α-cristobalite SiO2(101) slab with single (Q3) silanols at a coverage of 4.9 nm⁻², Si atom (in a molecule with no bond to the surface; bonded to O and 3 C) of intact adsorbed SiMe3(OH), adsorbed at a surface density of 0.61 × 10¹⁴ per cm² by HSE06 ΔSCF on r²SCAN+rVV10 geometries (remark: its lab check passed, but had no case like this) => BE(Si 2p3/2) relative to E_vac of the surface prior to adsorption (single-line experimental calibration) 106.65 eV, Si 2p3/2 CLS relative to the substrate component -2.04 eV
clean NiSi(010) slab (Miller indices referred to the Pnma cell with b shortest), surface Si atom (bonded to 4 Ni and Si, and to N of the adsorbate; 0.2 Å above the adsorbate-free surface's top heavy atom; one of 2 alike) beside intact adsorbed Zr(NEtMe)4, adsorbed at a surface density of 0.44 × 10¹⁴ per cm² by RPBE ΔSCF on r²SCAN+rVV10 geometries (remark: its lab check passed, but had no case like this; the thin slab distorts; the surface is metastable, as it has a lower form; partly dissociated, with a bond stretched by over 18%) => binding energy of the Si 2p3/2 photoemission line (zero at the Fermi level, calibrated using one measured line) 99.77 eV, Si 2p3/2 CLS relative to the substrate component 0.10 eV
clean β-Si3N4(10-10) surface, surface Si atom (bonded to 3 N, and to N of the adsorbate; 0.4 Å above the adsorbate-free surface's top heavy atom) beside reacted aniline (split into C6H6N (on Si) and H (on N)), adsorbed at a surface density of 0.76 × 10¹⁴ per cm² by PBEsol ΔSCF on r²SCAN+rVV10 geometries (remark: its lab check passed, but had no case like this; other products may be lower) => BE(Si 2p3/2) relative to E_vac of the surface prior to adsorption (single-line experimental calibration) 107.59 eV, Si 2p3/2 CLS relative to the substrate component 0.31 eV
Si(100)-(2×1), with one F on each dimer atom, Si atom (in SiH4, which has no bond to the surface; bonded to 4 H) of reacted Si2H6 (split into H4Si (with no bond to the surface) and FH2Si (with F from the slab, on Si)), coverage 0.85 per nm² by r²SCAN ΔSCF on r²SCAN+rVV10 geometries (remark: its lab check passed, but had no case like this; other products may be lower) => BE(Si 2p3/2) relative to E_vac of the surface prior to adsorption (single-line experimental calibration) 106.53 eV, Si 2p3/2 CLS relative to the substrate component 0.98 eV, Si 2p3/2 core-level shift excluding final-state screening, relative to the same line of the substrate -1.17 eV, Si 2p3/2 core-level shift from the substrate line (final-state part only) 2.15 eV